Task: estimate the rev-vdW-DF2 result for splitting of chemisorbed CH$_3$OH into adsorbed CH$_3$O and a hydrogen adatom on Al-terminated Ni$_2$Al$_3$(10$\bar{1}$1).
Answer: O-H distance in the transition state (breaking bond) 1.28 Å, magnitude of the transition state's imaginary frequency (rigid slab) 1325 cm-1, net Bader charge on the adsorbate in the transition state -0.78 e and zero-point correction to the forward barrier -0.18 eV

Task: estimate the rev-vdW-DF2 result for the reaction OH* → H* + O* on Ni-terminated δ-Ni2Si(100) (axes b < a < c) precovered with 13.4 Si per nm² (surface cell area 1.05 nm²) (remark: the barrier may be too high, as the path starts above the reactants' lowest state).
Answer: O-H distance in the transition state (breaking bond) 1.24 Å, magnitude of the transition state's imaginary frequency (rigid slab) 1369 cm-1, net Bader charge on the adsorbate in the transition state -1.22 e and zero-point correction to the forward barrier -0.15 eV